Calculated properties

formula  space group  system  functional  result
Ta2Se3  P2_1/m, #11  -  DFT-HSE06  density of states within about 0.2 eV of the Fermi level 0.290 states/eV per atom
CuAg2W  I4/mmm, #139  on the lattice of WRh2Cu  DFT-PBEsol  density of states within about 0.2 eV of the Fermi level 0.706 states/eV per atom; mean Fermi velocity 2.979 10⁵ m/s; Drude plasma energy (mean over directions) 3.858 eV; Drude plasma energy (in the basal plane) 4.009 eV; Drude plasma energy (along c) 3.538 eV; resistivity times mean free path, ρλ (mean over directions) 12.13 10⁻¹⁶ Ω m²
Mo2SeTe3  Pm, #6  +1.5% uniaxial strain along [100]  rVV10  density of states within about 0.2 eV of the Fermi level 0.389 states/eV per atom; energy relative to the unstrained cell 1.918 meV/atom; uniaxial stress, positive in tension 1.455 GPa
Nb4Ta3  I4/mmm, #139  -1.6% biaxial strain in the (001) plane  AM05  density of states within about 0.2 eV of the Fermi level 1.472 states/eV per atom